transition-state theory on optB88-vdW//r²SCAN+rVV10 predicts that the reaction MoO2Cl2 → MoO2Cl* + Cl* at a full inhibitor layer of (dimethylamino)trimethylsilane (bound by SiMe3(NMe2) → SiC5H14N* + ½ H2; 2.2 per nm²), less one molecule per cell, on pristine Ru(10-10) (10 Pa gas pressure, 0.92 nm² cell) (remark: not checked against measurements; its electronic state is in doubt; r2SCAN+rVV10's magnetism here may be an artefact; the product can fall back, so it assumes a further step that takes 1 s; with estimated vibrations) has a log10 of the net rate per site in s⁻¹, ignoring competing reactions (250 °C) of 4.1, a log10 of the net rate per site in s⁻¹, ignoring competing reactions (400 °C) of 3.6 and a log10 of the net rate per site in s⁻¹, ignoring competing reactions (550 °C) of 3.1.
transition-state theory on rev-vdW-DF2//r²SCAN+rVV10 predicts that the reaction WOCl4 → WOCl3* + Cl* at a full inhibitor layer of butanethiol (bound by BuSH → C4H9S* + ½ H2; 6.1 per nm²) on pristine W(110) (10 Pa gas pressure, 1.48 nm² cell) (remark: not checked against measurements; from a constrained structure, not a true saddle; the adsorbed precursor is ionized, so this holds only at about one per cell; the inhibitors move aside, over an unknown barrier; the top may be a constrained point on the way into the layer; the top of the way in, as none of the reaction's own was located; with estimated vibrations) has a log10 of the net rate per site in s⁻¹, ignoring competing reactions (250 °C) of -28.1, a log10 of the net rate per site in s⁻¹, ignoring competing reactions (400 °C) of -22.0 and a log10 of the net rate per site in s⁻¹, ignoring competing reactions (550 °C) of -18.1.